Calculated properties

crystal, symmetry, system, functional, remark, result
a-Ga₂O₃, -, "O atom (bonded to 3 Ga; 3.22 Å from the defect) at interstitial H (charge -1; as H on metal; nearest metals Ga at 1.6 Å, Ga at 2.4 Å, Ga at 2.6 Å, Ga at 2.9 Å and Ga at 2.9 Å)", HSE06 on r²SCAN geometries, such values missed their lab check; a learned potential made the glass; the structure isn't a minimum in HSE06; usually not the lowest form at this charge, ¹⁷O NMR quadrupolar coupling parameter C_Q 5.19 MHz
diamond cubic Si, Fd-3m, "C on Si's site next to interstitial Cu, net spin 0 μB at charge +1 and 1 μB at charge 0", HISS, one charge is never the lowest (negative U); the pair isn't bound at some charges; this method missed its lab check, trap level E_t − E_v (0/+) 1.29 eV; trap depth E_c − E_t (0/+) 0.13 eV
H atom adsorbed on the clean Pd(111) surface, -, coverage of 0.95 × 10¹⁴ cm⁻², RPBE, the same calculation in r2SCAN+rVV10 missed its lab check, E_ads (negative for stable adsorption) -2.73 eV; energy of adsorption from half an isolated H₂ molecule -0.44 eV
a free-standing (001) film of 6 cation layers cut from monoclinic (P21/c) HfO2, -, "at -3% biaxial strain, bare", r²SCAN+rVV10, not checked against measurements; the k-mesh can miss a band edge, "χ (bulk CBM, two-surface average) 3.40 eV"
surface decomposition of Cu(C₂H₅)* to Cu(C₂H₄)* + H* on the Al termination of θ-CuAl₂(001), -, -, RPBE//rev-vdW-DF2, this method puts whole depositions too far uphill, "surface reaction energy ΔE, each adsorbate in its own cell 0.36 eV"
reaction Ti(N(CH3)2)3(Cp)* → Ti(cyclo[CCHCHCHCH])(N(CH3)2)3* + H* on Si-terminated C49-TiSi2(021) (axes a < c < b), -, -, harmonic transition-state theory on r²SCAN+rVV10//rev-vdW-DF2, the same calculation in rev-vdW-DF2 missed its lab check on barriers, "base-10 logarithm of the forward reaction rate constant in s⁻¹ at 200 °C 6.1; base-10 logarithm of the forward reaction rate constant in s⁻¹ at 300 °C 7.3; base-10 logarithm of the forward reaction rate constant in s⁻¹ at 400 °C 8.1; log10 of the reverse rate constant in s⁻¹ at 300 °C, per site at unit coverages 2.0; log10 of the probability of reaction per surface impingement from the gas at 300 °C -1.9"
interstitial O in a non-crystalline In-Ga-Zn mixed oxide (In:Ga:Zn = 3:1:2 by moles of metal), -, "charge -2, as an oxide ion, with O bonded to Ga at 1.79 Å, In at 2.12 Å, Zn at 2.13 Å", DFT-r2SCAN, a learned potential made the glass, largest harmonic vibrational wavenumber with only the defect atoms free to move 702 cm-1; Bader charge of that O -1.30 e
amorphous SiO₂ surface bearing 4.1 OH groups per nm², -, "MoO2Cl2 adsorbed on a full inhibitor layer of butyl(dimethylamino)dimethylsilane (bound by SiMe2(nBu)(NMe2) + H* → SiC6H15* + C2H7N; 2.1 per nm²), slab cell with a surface area of 1.45 nm²", ωB97M-V//r²SCAN+rVV10, not checked against measurements; one patch of a glass that a learned potential made; the slab has a lower form, non-dissociative adsorption energy (negative if bound) -0.57 eV
bare TiN(100), -, "reaction [C5H7O2]* + Ru(PhEt)(Et-chd) → [C5H7O2]Ru(PhEt)* + Et-chd (Ru(PhEt)(Et-chd) = (1-ethyl-1,4-cyclohexadiene)(ethylbenzene)ruthenium) at a full inhibitor layer of acetylacetone (enol) (bound by Hacac → C5H7O2* + ½ H2; 3.4 per nm²), 1.78 nm² cell", rev-vdW-DF2//r²SCAN+rVV10, "not checked against measurements; from a constrained structure, not a true saddle", transition-state energy relative to the separated reactants 4.80 eV; E_a from the adsorbed state 5.40 eV
rutile TiO₂ with 3 Ti replaced by Ge in a supercell of 8 formula units, -, "one quasi-random cell, stress-free, space group C2/m, the ideal rutile cell's axes a ≤ b, single domain at 0 K and fixed strain", DFT-PBEsol, the same calculation in r2SCAN+rVV10 missed its lab check; undoped rutile TiO2 comes out much too soft, b-axis large-signal dielectric constant κ for a ±1 MV/cm field swing 59.5; b-axis polarization induced by an electric field of 1 MV/cm 5.18 μC cm⁻²; stored energy density at 1 MV/cm along the b axis 2.58 J/cm³
SiICH₂CHCH₂* → CH₂CHCH₂* + SiI* on Si-terminated CoSi₂(111), -, -, rev-vdW-DF2, not checked against measurements, "surface reaction energy ΔE, each adsorbate in its own cell 0.05 eV"
β-Si₃N₄(0001) with surface group densities of 6.0 nm⁻² (OH) and 6.0 nm⁻² (NH), -, "reaction O-[C4H12NSi]* + HfCl4 → O-HfCl3* + [C4H12NSi]Cl at a full inhibitor layer of bis(dimethylamino)dimethylsilane (bound by SiMe2(NMe2)2 + H* → SiC4H12N* + C2H7N; 2.0 per nm²), less one molecule per cell,, 1.50 nm² periodic slab, gas held at 10 Pa", transition-state theory on optB88-vdW//r²SCAN+rVV10, not checked against measurements; the slab has a lower form; with estimated vibrations, "log10 of net reaction events per site per second at 150 °C, disregarding competing reactions -30.9; log10 of net reaction events per site per second at 250 °C, disregarding competing reactions -22.5; log10 of net reaction events per site per second at 350 °C, disregarding competing reactions -17.1"
InGaZnO4, P2/m, "interstitial F next to interstitial F, with its cations ordered, in its lowest form at each charge", DFT-r2SCAN, not checked against measurements, "V_rel (q = 0) 17.7 Å³; dE_f/dε for biaxial strain in the (001) plane, tension positive, q = 0 -303 meV/%; formation energy change per unit tensile strain under [100] uniaxial stress, defect charge 0 -44 meV/%"
Ni₃Nb, Pmmn, "geometry optimized at the r²SCAN level, axis convention a < c < b", r²SCAN + spin-orbit coupling + Boltzmann transport with a constant relaxation time, the same calculation in r2SCAN missed its lab check on Hall coefficients for a constant mean free path; a component's sign depends on the scattering that is assumed; so anisotropic that a polycrystal's value can lie far from the mean, "weak-field ordinary Hall coefficient at 295 K with the magnetic field along the a axis 8.13 ×10⁻¹⁰ m³/C; low-field ordinary Hall constant at 295 K for a field applied along the b direction (positive if hole-like) 5.20 ×10⁻¹⁰ m³/C; ordinary weak-field Hall coefficient at 295 K with the field along the c axis (negative for electron-like carriers) 3.07 ×10⁻¹⁰ m³/C; ordinary Hall coefficient R_0 in the weak-field limit at 295 K, averaged over directions (negative for electron-like carriers) 5.47 ×10⁻¹⁰ m³/C"
a-InGaZnO (In:Ga:Zn = 3:1:1), -, "O atom (bonded to 2 In and 2 Zn; 3.10 Å from the defect) at interstitial H (charge -1; as H on metal; nearest metals Zn at 1.6 Å, Zn at 1.7 Å, In at 2.6 Å, In at 2.7 Å and In at 3.5 Å)", LAK on r²SCAN geometries, such values missed their lab check; a learned potential made the glass; usually not the lowest form at this charge; includes a lasting rearrangement of the glass, ¹⁷O NMR quadrupolar coupling parameter C_Q -1.76 MHz
the gas-phase protolysis WOCl4 + HCOOH → WO(HCOO)Cl3 + HCl, -, -, transition-state theory with Eckart tunneling on ωB97M-V//ωB97X-D3(BJ), "this method missed its lab check on rates; overstated, as the saddle lies below the reactants", "log₁₀ reaction probability per collision (100 °C, high-pressure limit) -3.2; log₁₀ reaction probability per collision (200 °C, high-pressure limit) -3.5; log₁₀ reaction probability per collision (300 °C, high-pressure limit) -3.7; log₁₀ reaction probability per collision (400 °C, high-pressure limit) -3.8"
a-InGaZnO (In:Ga:Zn = 2:3:1), -, hydroxyl's O at interstitial H (charge -1; with two electrons trapped on metals), HSE06 ΔSCF on r²SCAN geometries, a learned potential made the glass; some sites may ionize in a larger cell; some sites include a lasting rearrangement of the glass; most sites are probably less stable than at charge +1, 1σ width of the O 1s core-level shift (CLS) distribution for 8 sites 0.39 eV
the gas-phase dissociation Nb(OH)3⁻ → Nb(OH)2⁻ + OH, -, -, ωB97M-V//ωB97X-D3(BJ), not checked against measurements, fragmentation energy at 0 K 4.38 eV
gaseous SiMe2(iBu), -, name: isobutyldimethylsilicon, ωB97X-D3(BJ), -, q_Hirshfeld(Si) 0.27 e; Hirshfeld charge on each CH3 ligand -0.09 e; Hirshfeld charge on the isobutyl ligand -0.08 e; spin population (Hirshfeld) of the silicon atom 0.73; sum of Hirshfeld atomic spin populations within each CH3 ligand 0.08; Hirshfeld spin population on the isobutyl ligand 0.10
Σ3 (111)[1-10] symmetric tilt grain boundary in bcc W, -, "cutoff 520 eV, 30-site bicrystal, shortest transverse dimension 4.5 Å, GBs spaced 14 Å, strained in tension along the normal at 0 K with transverse lattice vectors frozen", DFT-r2SCAN, -, "mean lateral stress (at the highest normal stress, tension positive) 30.1 GPa; shear stress on the boundary plane (at the highest normal stress) 0.0 GPa"
the gas-phase silylation CoCp2 + SiH4 → Co(SiH3)Cp + CpH, -, -, ωB97M-V//ωB97X-D3(BJ), -, "Eckart tunneling factor at the highest transition state (100 °C, doublet path) 1; Eckart tunneling factor at the highest transition state (200 °C, doublet path) 1; Eckart tunneling factor at the highest transition state (300 °C, doublet path) 1; Eckart tunneling factor at the highest transition state (400 °C, doublet path) 1"
amorphous In-Ga-Zn oxide (In:Ga:Zn = 5:1:3), -, "H atom (neighbours Ga at 1.73 Å (which has 4 O), In at 2.24 Å (5 O), In at 2.34 Å (5 O); nearest O at 2.59 and 2.67 Å) at an O vacancy holding two H (charge +2; as one H on metal and a hydroxyl; the missing O was bonded to 3 In and 1 Ga; nearest metals Ga at 1.8 Å, In at 2.3 Å, In at 2.3 Å, In at 2.3 Å and In at 3.5 Å)", DFT-r2SCAN, "such values missed their lab check, which had only other elements; a learned potential made the glass", C_Q(²H) 0.046 MHz; EFG tensor asymmetry 0.19
the reaction CCHCH2CCCHCHC* → CCHCH2CC* + CHCHC* on Ru(0001), -, -, harmonic transition-state theory on rev-vdW-DF2, this method missed its lab check on barriers, "base-10 logarithm of the forward reaction rate constant in s⁻¹ at 200 °C 1.8; base-10 logarithm of the forward reaction rate constant in s⁻¹ at 300 °C 3.8; base-10 logarithm of the forward reaction rate constant in s⁻¹ at 400 °C 5.3; log10 of the reverse rate constant in s⁻¹ at 300 °C, per site at unit coverages 4.1"
gas-phase reaction Zr(NMe2)3(OMe) → Zr(NMe2)2(OMe) + NMe2, -, -, PBE0-D3(BJ), not checked against measurements, ΔH_diss(298 K) of the bond 348.0 kJ mol⁻¹; reaction entropy at 298 K and 1 bar 189 J/(mol K)